| crystal | space group | method | remark | net magnetic moment μ [μ_B/atom] |
|---|---|---|---|---|
| RuLaSi3 | #107 | DFT (r2SCAN) | - | 0.00 |
| Fe2ZnSe4 | #82 | DFT (r2SCAN) | - | 0.00 |
| dolomite-type BaSnB2O6 | - | DFT-PBE | - | 0.00 |
| CuBaF4 | #36 | r²SCAN+rVV10 | - | 0.00 |
| Bi3Te3Cl2F | #157 | r²SCAN+rVV10 | - | 0.00 |
| CoMnSmSiC | #36 | DFT (r2SCAN) | 4f moments left out | 0.00 |
| Al2Sr | #141 | DFT-PBE | - | 0.00 |
| K3N2F9 | #155 | r²SCAN+rVV10 | - | 0.00 |